Calculated properties

According to CCSD(T)//ωB97X-D3(BJ), the gas-phase ion-pair formation e⁻ + S(OEt)2 → S(OEt)⁻ + OEt⁺ (rearranged) + e⁻ (remark: not checked against measurements) has a thermochemical threshold energy at 0 K of 7.39 eV. According to r2SCAN-D4//ωB97X-D3(BJ), electron-attachment-induced CO loss from gas-phase Mn(CF₃)(CO)₅ giving Mn(CF₃)(CO)₄⁻ (remark: not checked against measurements) has a thermochemical threshold energy at 0 K of -1.12 eV. According to B2GP-PLYP-D3(BJ)//ωB97X-D3(BJ), the gas-phase ion-pair formation e⁻ + Zr(NMe2)3(SMe) → Zr(NMe2)2(SMe)⁺ + NMe2⁻ + e⁻ (remark: not checked against measurements) has a thermochemical threshold energy at 0 K of 8.94 eV. According to B2GP-PLYP-D3(BJ)//ωB97X-D3(BJ), the gas-phase dissociative ionization e⁻ + MnCp(CO)2(NH3) → MnCp(CO)(NH3) + CO⁺ + 2 e⁻ (remark: not checked against measurements; the double hybrid and the other functionals disagree; a ground state's spin is unsure; spin-contaminated) has a thermochemical threshold energy at 0 K of 17.01 eV. According to B2GP-PLYP-D3(BJ)//ωB97X-D3(BJ), the gas-phase ion-pair formation e⁻ + Nb(O)H(OiPr)2 → Nb(O)H(OiPr)⁻ + OiPr⁺ (rearranged) + e⁻ (remark: not checked against measurements; a ground state's spin is unsure) has a thermochemical threshold energy at 0 K of 9.71 eV. At the CCSD(T)//ωB97X-D3(BJ) level, the gas-phase dissociative ionization e⁻ + ZnMe(iBu) → ZnMe + iBu⁺ (rearranged) + 2 e⁻ (remark: not checked against measurements) shows a thermochemical threshold energy at 0 K of 9.74 eV. At the r2SCAN-D4//ωB97X-D3(BJ) level, the gas-phase dissociative electron attachment e⁻ + TaCl3(OiPr)2 → TaCl3(OiPr) + OiPr⁻ (remark: not checked against measurements) shows a thermochemical threshold energy at 0 K of 2.59 eV. According to B2GP-PLYP-D3(BJ)//ωB97X-D3(BJ), the gas-phase dissociative ionization e⁻ + SnMe(NMe2)3 → SnMe(NMe2)2 + NMe2⁺ (rearranged) + 2 e⁻ (remark: not checked against measurements) has a thermochemical threshold energy at 0 K of 8.28 eV. At the CCSD(T)//ωB97X-D3(BJ) level, the gas-phase dissociative ionization e⁻ + SeMePh → SeMe⁺ + Ph + 2 e⁻ (remark: not checked against measurements) shows a thermochemical threshold energy at 0 K of 12.04 eV. At the r2SCAN-D4//ωB97X-D3(BJ) level, the gas-phase dissociative electron attachment e⁻ + ScH(tBu)2 → ScH(tBu) + tBu⁻ (remark: not checked against measurements) shows a thermochemical threshold energy at 0 K of 2.66 eV. At the CCSD(T)//ωB97X-D3(BJ) level, dissociative electron attachment to gas-phase ZrF₄(NH₃) yielding ZrF₃(NH₃)⁻ + F (remark: not checked against measurements) shows a thermochemical threshold energy at 0 K of 6.16 eV. At the ωB97M-V//ωB97X-D3(BJ) level, the gas-phase dissociative ionization e⁻ + Nb(tBu)F4 → Nb(tBu)F3 + F⁺ + 2 e⁻ (remark: not checked against measurements) shows a thermochemical threshold energy at 0 K of 22.72 eV. At the CCSD(T)//ωB97X-D3(BJ) level, the gas-phase EI fragmentation pathway RhCl(CO)₃ + e⁻ → Rh(CO)₃ + Cl⁺ + 2e⁻ (remark: not checked against measurements) shows a thermochemical threshold energy at 0 K of 16.61 eV. At the CCSD(T)//ωB97X-D3(BJ) level, the gas-phase dissociative electron attachment e⁻ + Hdmamp → (CH3)2NCH2C(CH3)2⁻ + OH (parent molecule: 1-dimethylamino-2-methyl-2-propanol) (remark: not checked against measurements) shows a thermochemical threshold energy at 0 K of 3.87 eV. At the CCSD(T)//ωB97X-D3(BJ) level, the CrOF₃ + F⁻ channel of DEA to gaseous CrOF₄ (remark: not checked against measurements; some of this molecule's thresholds have a large triples correction) shows a thermochemical threshold energy at 0 K of -1.49 eV. At the B2GP-PLYP-D3(BJ)//ωB97X-D3(BJ) level, the gas-phase dissociative electron attachment e⁻ + Fe(CO)3(NCMe) → Fe(CO)2(NCMe)⁻ + CO (NCMe: acetonitrile) (remark: not checked against measurements; spin-contaminated) shows a thermochemical threshold energy at 0 K of 0.09 eV. At the r2SCAN-D4//ωB97X-D3(BJ) level, the gas-phase ion-pair formation e⁻ + V(NMe2)4 → V(NMe2)3⁻ + NMe2⁺ (rearranged) + e⁻ (remark: not checked against measurements) shows a thermochemical threshold energy at 0 K of 8.63 eV. At the PBE0-D3(BJ)//ωB97X-D3(BJ) level, the gas-phase dissociative electron attachment e⁻ + Mn(OH)(Me-amd) → Mn(OH) + Me-amd⁻ (Me-amd: N,N'-dimethylacetamidinato) (remark: not checked against measurements) shows a thermochemical threshold energy at 0 K of 2.13 eV. According to PBE0-D3(BJ)//ωB97X-D3(BJ), NiPr₂⁻ formation from MoCl₅(NiPr₂) by gas-phase DEA with loss of neutral MoCl₅ (remark: not checked against measurements) has a thermochemical threshold energy at 0 K of 0.45 eV. According to r2SCAN-D4//ωB97X-D3(BJ), the gas-phase dissociative ionization e⁻ + MoO(NMe2)2 → MoO(NMe2) + NMe2⁺ (rearranged) + 2 e⁻ (remark: not checked against measurements) has a thermochemical threshold energy at 0 K of 9.03 eV. According to B2GP-PLYP-D3(BJ)//ωB97X-D3(BJ), the gas-phase dissociative electron attachment e⁻ + W(CO)4(NCMe) → W(CO)3(NCMe)⁻ (rearranged) + CO (NCMe: acetonitrile) (remark: not checked against measurements) has a thermochemical threshold energy at 0 K of -0.10 eV. According to B2GP-PLYP-D3(BJ)//ωB97X-D3(BJ), the gas-phase dissociative ionization e⁻ + RhCp(CO)(NCMe) → RhCp(NCMe)⁺ (rearranged) + CO + 2 e⁻ (NCMe: acetonitrile) (remark: not checked against measurements) has a thermochemical threshold energy at 0 K of 8.04 eV. At the PBE0-D3(BJ)//ωB97X-D3(BJ) level, the gas-phase dissociative ionization e⁻ + Hf(OMe)4(thf) → Hf(OMe)3(thf)⁺ + OCH3 + 2 e⁻ (thf: tetrahydrofuran) (remark: not checked against measurements) shows a thermochemical threshold energy at 0 K of 8.74 eV. According to CCSD(T)//ωB97X-D3(BJ), GeH₃⁻ formation from Ge(GeH₃)Cl₃ by gas-phase DEA with loss of neutral GeCl₃ (remark: not checked against measurements) has a thermochemical threshold energy at 0 K of 1.34 eV.